Calculated properties

Compound; Case; Functional; Remark; Result
substrate-free Hf0.5Zr0.5O2 film 6 cation layers thick, cut parallel to the (101) plane of the tetragonal P42/nmc crystal; indexed on a 3.6 × 3.6 × 5.2 Å cell, Hf and Zr in alternate planes, 1×2 cell, bare, doped with 1 Si for Hf per 90 Å² cell, dopants in the outermost cation layer at the face with the lower vacuum level before doping; one-shot HSE06 on r2SCAN+rVV10 orbitals and geometries; "not checked against measurements; the k-mesh can miss a band edge"; "ionisation energy (face with the higher vacuum level before doping) 7.60 eV; ionisation energy (face with the lower vacuum level before doping) 7.89 eV; electron affinity (face with the higher vacuum level before doping) 2.29 eV; electron affinity (face with the lower vacuum level before doping) 2.57 eV; calculated band gap (counting any surface states) 5.32 eV"
unsupported (111) nanosheet comprising 6 cationic layers of m-Hf0.5Zr0.5O2 (P21/c); Hf and Zr in alternate planes, bare, doped with 2 Gd for Hf and 1 O vacancy per 49 Å² cell, dopants in the outermost cation layer; r2SCAN+rVV10; "not checked against measurements; the k-mesh can miss a band edge; 4f levels left out"; "ionisation energy (face near the dopants) 6.66 eV; ionisation energy (far face) 7.02 eV; electron affinity (face near the dopants) 2.52 eV; electron affinity (far face) 2.88 eV; calculated band gap (counting any surface states) 4.14 eV"
a free-standing (01-11) film of 6 cation layers cut from hexagonal (P-3m1) La2O3; indexed on a 3.9 × 3.9 × 6.1 Å cell, 2×1 cell, with 2 × (O added as a peroxide) on each face per 55 Å² cell; r2SCAN+rVV10; "not checked against measurements; the k-mesh can miss a band edge"; "ionisation energy (mean of both faces) 5.84 eV; electron affinity (mean of both faces) 1.90 eV; calculated band gap (counting any surface states) 3.94 eV"
a free-standing (101) film of 6 cation layers cut from tetragonal (P42/nmc) ZrO2; indexed on a 3.6 × 3.6 × 5.2 Å cell, with 2 H2O taken up on each face, doped with 1 Sr for Zr and 1 O vacancy per 45 Å² cell, dopants in the outermost cation layer; r2SCAN+rVV10; "not checked against measurements; sensitive to the arrangement of H; the k-mesh can miss a band edge"; "ionisation energy (face near the dopants) 5.75 eV; ionisation energy (far face) 6.89 eV; electron affinity (face near the dopants) 1.16 eV; electron affinity (far face) 2.30 eV; calculated band gap (counting any surface states) 4.59 eV"